Calculated properties

Compound & Space group & Case & Functional & Remark & Result & observed \\
\hline
MnPd3Ni4 & I4/mmm & - & PET-OMat-S (machine-learned potential) & without LO-TO splitting & top optical phonon 251 cm⁻¹ & - \\
Wadsley–Roth Nb12WO33 & - & biaxial ε∥ = +1%, (100) plane & RS-DDH & - & calculated smallest direct gap 3.838 eV & - \\
Co2Cu2Ni3 & Cm & - & r2SCAN meta-GGA & - & net moment 0.80 μB per atom & - \\
GeIn4STe6 & P-3m1 & - & r2SCAN meta-GGA & doubtful: it includes the strain energy of another functional's geometry & energy of formation -0.32 eV per atom & - \\
TaSn3SSe7 & P3m1 & -1% biaxial strain in the (0001) plane & SCAN & - & density of states within about 0.4 eV of the Fermi level 0.196 states/eV per atom & - \\
chalcopyrite CuGaTe2 & - & under uniaxial strain of +1% in the [110] direction, other dimensions fixed & HSE06 hybrid DFT & - & calculated band gap 1.28 eV & unstrained CuGaTe2 (chalcopyrite, I-42d): band gap = 1.23 eV \\
CaPdAgPb2 & #119 & - & WC & - & density of states within about 0.2 eV of the Fermi level 0.488 states/eV per atom & - \\
C12H8Br2AuN4 & #2 & - & r²SCAN+D3(BJ) & - & longest distance from H to its first shell of neighbours 1.083 Å & - \\
MgScTi4Co6 & #139 & at 5 GPa & MS0 & - & density of states within about 0.4 eV of the Fermi level 0.382 states/eV per atom; spin polarisation near the Fermi level 57.77 %; largest spin moment on one atom 1.146 μB & - \\
Sc4NiIn3 & #123 & AFM, alternating (110) planes & r2SCAN meta-GGA & - & density of states within about 0.4 eV of the Fermi level 0.684 states/eV per atom; largest spin moment on one atom 0.000 μB; energy relative to the ferromagnetic start 91.16 meV per Ni atom & - \\
Sc2NbSb & #123 & - & PET-OMat-S (machine-learned potential) & - & shear modulus (Hill average) 37.26 GPa; Young's modulus (Hill average) 97.06 GPa; elastic constant C11 109.7 GPa; elastic constant C12 83.74 GPa; elastic constant C13 49.68 GPa; elastic constant C33 150.8 GPa & - \\
SrPt2SbGe & #129 & - & GGA-PBEsol & - & density of states within about 0.2 eV of the Fermi level 0.464 states/eV per atom & - \\